Computed values

[HSEsol] TiCu3Ag5 [Imm2, No. 44] (remark: doubtful: it includes the strain energy of another functional's geometry): energy of mixing from TiCu8 and TiAg8 in the I4/mmm structure = 59.71 meV/atom